NaSr2Ta3O9 in P-3c1 by r2SCAN meta-GGA -> G 86 GPa, Young modulus 221 GPa
orthorhombic KInSiTe<sub>4</sub> in #23 by HSE06 hybrid DFT -> theoretical lowest direct bandgap 1.47 eV
Sc2TiO5 in Cmc21 by DD-r²SCANH -> theoretical energy gap 5.86 eV
BeNbTe in Cmcm by r²SCAN+rVV10 -> net magnetic moment μ 0.00 μB per atom
VO<sub>2</sub>(R) by r2SCAN meta-GGA -> G 121 GPa, Young modulus 312 GPa
monoclinic Cu<sub>2</sub>GeO<sub>3</sub> in #12, temperature: 300 by Boltzmann equation in r²SCAN -> average lattice thermal conductivity at 300 K from the Boltzmann transport equation with r2SCAN 11.15 W/(m·K), minimum over directions of the r2SCAN lattice thermal conductivity (LTC) at 300 K 5.40 W/(m·K), κ<sub>ph</sub> anisotropy (most conductive over least conductive direction) at T = 300 K in r2SCAN 3, mean relative phonon linewidth at 300 K (r2SCAN) 1.8 %, off-diagonal share of the lattice thermal conductivity at 300 K from r2SCAN Boltzmann transport 2.23 %
(01-13) trigonal NaLa<sub>2</sub>BiTeSe surface in #164 by r²SCAN+rVV10 -> specific surface energy 0.59 J m-2
orthorhombic LiTi<sub>2</sub>O<sub>4</sub> in #44 by r2SCAN meta-GGA -> optical transmission window width above the lowest-energy plasmon 0.72 eV, bandwidth of hyperbolic dispersion 1.71 eV, chroma C* 31, CIE 1976 lightness (L*) 46, CIELAB a* 30, b* component in CIE L*a*b* color space 9
(2-1-12) trigonal LiCaPO<sub>4</sub> surface in #159 by DFT (PBEsol) -> specific surface energy 0.86 J m-2
rhombohedral WSe<sub>2</sub> in #160, carriers: electrons by PBEsol, with HSE06's band energies -> percentage of n-type resistivity due to acoustic-phonon scattering, rounded to the nearest 5% 45 %, electron density-of-states effective mass (HSE06) 0.89 mₑ
monoclinic Zn<sub>2</sub>Si<sub>2</sub>SbAs<sub>3</sub> in #5 by HSE06 hybrid DFT -> theoretical energy gap 1.38 eV
trigonal NaCdIn<sub>3</sub>P<sub>4</sub> in #156, temperature: 300 by Boltzmann equation in PET-MAD, on a structure that the potential relaxed and DFT didn't -> mean phonon thermal conductivity κ<sub>ph</sub> at 300 K from the Peierls-Boltzmann equation with a learned interatomic potential 1.84 W/(m·K), lattice thermal conductivity along the most conductive direction at 300 K from the Boltzmann transport equation with a machine-learned potential 2.54 W/(m·K), smallest principal value of the MLIP-based BTE lattice thermal conductivity tensor at 300 K 0.43 W/(m·K), MLIP-based Boltzmann-transport lattice thermal conductivity anisotropy (highest/lowest direction) at 300 K 5.87, average isotopically pure lattice thermal conductivity at 300 K (BTE, machine-learning potential) 1.84 W/(m·K), mean ratio of phonon linewidth to phonon frequency at 300 K from the Boltzmann equation with MLIP force constants 4.24 %
Lu2CuFeO6 in P21/c by r²SCAN+U with independent particles and r²SCAN+U's gap, at long wavelengths -> independent-particle birefringence Δn in the long-wavelength limit 1.405, long-wavelength refractive index (IPA) 3.78
orthorhombic Ba<sub>2</sub>SrOs<sub>3</sub>Ir<sub>3</sub>B<sub>6</sub> in #67 by r2SCAN meta-GGA -> V/N 17.7 Å^3/atom
rhombohedral LiPd<sub>2</sub>Al<sub>4</sub> in #160 by r2SCAN meta-GGA -> principal plasma energy ratio ħω_p,mid/ħω_p,max 1, integrated solar absorptance A<sub>sol</sub> of an optically flat surface 33 %, light transmittance τ<sub>v</sub> of a layer of thickness 10 nm under daylight illumination 31 %, LSPR quality factor −ε′/ε″ (λ = 800 nm) 0.99, reflectance R at λ = 800 nm 69 %, polarization contrast in reflectance at 800 nm 9 points
orthorhombic Y<sub>3</sub>CO in #70, spin-orbit: if heavy by r²SCAN with the coupling to phonons -> γ (r2SCAN, with SOC correction if any) 7.14 mJ/(mol K²)